Computed values

When NbBr3F6 [P-1] is calculated with r2SCAN+rVV10, the distance to the next valence band is 0.16 eV.

When Cs3Rb2InCl6 [C2/m] is calculated with r2SCAN+rVV10, the distance to the next valence band is 1.54 eV.